crystal & space group & system & theory & remark & result \\
\hline
La dopant on the Hf site at the 180° (110) domain wall in orthorhombic Pca2_1 Hf$_{0.5}$Zr$_{0.5}$O$_2$ & - & with the tetragonal pattern reversed and the polar layers in register, cations ordered in planes that alternate along c, charge -1, defect at (0, 0, 0) of the non-polar parent's cell, one defect per 74 Å² of wall & LDA on r2SCAN+rVV10 geometries & not checked against measurements; uncorrected for its images' field, which can attract the wall & energy difference between the two domains (absolute value) 0.001 eV \\
Ru(0001) / 7-atomic-plane TaN(111) (rock salt, N termination) / Ru(0001), with hcp Ru & - & written from the bottom layer up, lattice-matched with 4:3:4 surface cells, strains up to 0.3%, close-packed rows misoriented by 30° at the lower interface and 30° at the upper & r2SCAN & an idealized interface & Bader charge transfer per unit area, bottom Ru (positive when this Ru donates electrons) 2.9 e/nm²; Bader charge transfer per unit area, TaN (positive when the TaN donates electrons) -5.9 e/nm²; top Ru net Bader charge per unit interface area 2.9 e/nm² \\
clean (100) surface of TiN & - & reaction Ru(tmm)(CO)3 → Ru(tmm)(CO)2* + CO* (Ru(tmm)(CO)3 = tricarbonyl(trimethylenemethane)ruthenium) at a full inhibitor layer of pivalic acid (bound by tBuCOOH → C5H9O2* + ½ H2; 3.9 per nm²), less one molecule per cell,, supercell area of 1.78 nm² & rev-vdW-DF2//r2SCAN+rVV10 & not checked against measurements; from a constrained structure, not a true saddle & saddle-point energy relative to the isolated reactants 2.34 eV; surface reaction barrier starting from the adsorbed state 2.66 eV; ΔE‡ shift of the TS level by the inhibitor (inhibited − uninhibited, best site on each) 2.64 eV \\
CoSi & P2$_1$3 & substrate-free layer, 0.51 nm thick, parallel to the (111) plane, 8 atomic planes, top and bottom surfaces differ, upper one terminated by Co and cut 0.71 Å above the nearest underlying Si plane & RPBE on rescaled r2SCAN geometries & this method missed its lab check on elements' work functions & work function Φ averaged over both faces 4.67 eV \\
F on O's site in amorphous In-Zn oxide (In:Zn = 1:5) & - & at an O site originally bonded to Zn at 1.90 Å, Zn at 1.91 Å, Zn at 1.92 Å, In at 2.30 Å, Fermi level at the conduction band minimum, against ½F2 and ½O2 & HISS & a learned potential made the glass; not checked against measurements; one site in one model; may include the glass's own relaxation; the ion has left its site, so it's more like an interstitial near a neutral vacancy & E$_{form}$, charge state -1 0.10 eV \\
wurtzite AlN co-doped with Mg (12.5% of cation sites) and Ti (12.5% of cation sites) & - & zero stress, one Al$_{36}$Mg$_6$Ti$_6$N$_{48}$ SQS supercell, coherent switching path through the planar layered-hexagonal structure & PBEsol & the same calculation in r2SCAN+rVV10 missed its lab check; real films switch at far lower fields & intrinsic E$_c$ from the steepest slope of the path (forward) 13.9 MV/cm; intrinsic coercive field for backward switching, from the steepest slope of the energy path 14.1 MV/cm \\
the gas-phase dissociative ionization e⁻ + SiBr4 → SiBr3 + Br⁺ + 2 e⁻ & - & - & CCSD(T)//ωB97X-D3(BJ) & not checked against measurements & E$_{th}$ (thermochemical, 0 K) 15.42 eV \\
free-standing 2H-MoSe$_2$ monolayer with an O interstitial inside the layer & - & - & rev-vdW-DF2 & not checked against measurements & binding energy of the free neutral atom to the sheet (positive if bound) 3.15 eV \\
amorphous In-Ga oxide (In:Ga = 2:1) & - & O atom (bonded to 3 In and 1 Ga; 2.69 Å from the defect) at interstitial H (charge -1; as a hydroxyl; nearest metals In at 2.4 Å, In at 2.6 Å, In at 2.7 Å, In at 2.8 Å and Ga at 3.1 Å) & r2SCAN & such values missed their lab check; a learned potential made the glass; metals trap two of the electrons, and in HSE06 such forms are almost never as stable as charge +1; the sign means little, as η is near 1 & ¹⁷O quadrupolar coupling constant C_Q 1.04 MHz; EFG asymmetry parameter η 0.93 \\
AlH* + * → Al* + H* on Cu(111), with * a surface site & - & - & optB88-vdW//rev-vdW-DF2 & this method puts whole depositions too far uphill & energy change of the surface reaction, each species adsorbed on its own 0.29 eV \\
H$_3$PO$_4$-assisted hydrolysis of the Si–N bond of Si(NH$_2$)-NH at a corner of the Si$_4$(NH)$_6$ cage (silicon nitride cluster model, other corners H-terminated) in aqueous solution & - & associative attack at 1 molar etchant, with 3 more water molecules included explicitly & ωB97M-V/SMD//B3LYP-D4 & this method missed its lab check & Gibbs free energy of the reactant complex relative to the separated reactants at 25 °C -4.1 kJ/mol; G(TS1) − G(separated reactants) for Si–O formation at 25 °C 10.9 kJ/mol; Gibbs free energy change for forming the intermediate adduct from the separated reactants at 25 °C -1.0 kJ/mol; G(TS2) − G(separated reactants) for Si–N bond breaking with H transfer at 25 °C -0.9 kJ/mol; product-complex free energy at 25 °C, referenced to the free reactants -99.5 kJ/mol \\
GaAs & F-43m & As on Ga's site at the Ga core of the Frank partial of vacancy type, Burgers vector 1/3⟨111⟩, line along ⟨110⟩, fault plane (111), lowest core structure found, one defect per 16.0 Å of line & HSE06 on r2SCAN geometries & the same calculation in r2SCAN missed its lab check in Si & segregation energy from the bulk (charge state +1) to the dislocation core (charge state 0), Fermi level at mid-gap, sign chosen so that positive means attraction 1.94 eV; defect–dislocation interaction energy at defect charge q = +2, with attraction counted as positive 1.39 eV; defect–dislocation interaction energy at defect charge q = 0, with attraction counted as positive 2.11 eV \\